Computed values

ScLiI4 (C2/m), ultrathin sheet, 1 ML; r²SCAN+D3(BJ); electron affinity 4.53 eV
Rh2WO6 (P42/mnm), (001) surface, 9.0 Å film; rMS-RPBEl; electron affinity 3.85 eV
IrSiTe (P21/c), (100) surface, 5.8 Å film; HSEsol; electron affinity 5.17 eV
Y4N2S2Se (C2/m), (010) surface, 7.6 Å film; PBEsol; electron affinity 2.85 eV
cadmium(II) bromide (CdBr2), Zn dopant on a Cd site (Zn_{Cd}) in a sheet, 1/12 substitution; SG4; electron affinity 3.64 eV
MgAs2O6 (P-31m), (11-20) surface, 4.8 Å slab; HSEsol; electron affinity 5.05 eV
Na2ZrCl6 (R-3), sheet, 4 layers; LDA; electron affinity 4.62 eV
RbFeMo2O8 (P-3), (10-10) surface, 14.8 Å film; r²SCAN (remark: not the ground state); electron affinity 4.88 eV
KBr2 (C2/m), (010) surface, 9.8 Å film; HSEsol; electron affinity 3.74 eV
ordered Cd0.5Zn0.5S0.5Se0.5 (Pmn2_1), (100) surface, 14.2 Å slab; r²SCAN; electron affinity 4.01 eV
ZnHg2Se3 (P3m1), (11-20) surface, 8.4 Å slab; PBEsol+D3(BJ); electron affinity 4.58 eV
tetragonal scheelite bismuth orthovanadate, (101) surface, 4.7 Å slab; HLE16; electron affinity 5.00 eV